{"formula": "tetragonal ordered CoGa₀.₂Al₀.₈", "sg": "P4/mmm", "xc": "HSE06", "bulk modulus [GPa]": 205}